Computed values

crystal  symmetry  system  method  calculated band gap of the band structure used (negative for band overlap) [eV]
AlCuK2P2  P42/m  temperature: 300, doping: 20  r2SCAN's bands with HSE06's correction to the gap (without spin-orbit coupling)  2.35
Ba2ZnAs2  Ibam  temperature: 300, doping: 20  r2SCAN's bands with HSE06's correction to the gap (without spin-orbit coupling)  1.18